First-principles data

Q: What does r2SCAN+rVV10+SOC give for NiRe2O8 (P-3m1)?
A: The magnetic moment per atom is 0.2 Bohr magnetons per atom.

Q: What does r2SCAN give for MnNi5P (P4/mmm)?
A: The magnetic moment per atom is 0.6 Bohr magnetons per atom.

Task: estimate the HSE06 result for CoAgNi4Ga2 (I4/mmm).
Answer: magnetic moment per atom 0.3 Bohr magnetons per atom

Q: What does HSE06 give for ScCo2Zr (Fm-3m)?
A: The magnetic moment per atom is 0.3 Bohr magnetons per atom.

Task: estimate the MS-PBEl result for Mn2Fe2In3Ga (Fmmm) (remark: not the ground state).
Answer: magnetic moment per atom 1.4 Bohr magnetons per atom

Q: What does MS0 give for CrAu5 (Pmmm)?
A: The magnetic moment per atom is 0.0 Bohr magnetons per atom.

Task: estimate the PBEsol+SOC result for ErCu4Zn (F-43m) (on the lattice of ScCu4Zn).
Answer: magnetic moment per atom 0.4 Bohr magnetons per atom

Q: What does BEEF-vdW give for TiMnPt2 (I4/mmm)?
A: The magnetic moment per atom is 0.9 Bohr magnetons per atom.